Simulation summary

CsCdNpTe3 in Cmcm, #63 by HSE06 -> calculated smallest direct band-gap energy Eg,dir 1.82 eV
K3OBr in P4/mbm, #127 by HSE06 -> calculated smallest direct band-gap energy Eg,dir 2.22 eV, calculated band gap in the presence of spin-orbit coupling 2.21 eV
SrLaPd5Ge2 in P4/mmm, #123 by r2SCAN -> Drude plasma energy ħΩ_p 4.58 eV, root-mean-square Fermi velocity 4.94 ×10⁵ m/s, ρ·λ 13.0 ×10⁻¹⁶ Ω m², smallest intraband plasma frequency 4.33 eV, maximum Drude plasma frequency 4.70 eV, ρ × λ (best axis) 12.1 ×10⁻¹⁶ Ω m²
Sr2Cu3ZnAl4 in P-4m2, #115 by r2SCAN -> unscreened Drude ħω_p 5.45 eV, smallest eigenvalue of the unscreened plasma frequency tensor 4.61 eV, ħω of the lowest plasmon 12.49 eV, −Re(ε)/Im(ε) at a wavelength of 633 nm 0.95, solar absorptivity of the opaque material 30 %, visible light transmittance of a 10 nm film 33 %